BaEuH2Br2 in P4mm
functional: hybrid DFT (HSE06)
calculated electronic band gap: 2.84 eV